r2SCAN with HSE06 band edges predicts that a Se(B) center in chalcopyrite CuBSe2 (space group I-42d) has an unpaired electron number in the q = +1 state of 0.00, an unpaired electron number in the q = 0 state of 1, an unpaired electron number in the q = -1 state of 0.00, an unpaired electron number in the q = -2 state of 1 and an unpaired electron number in the q = -3 state of 0.00.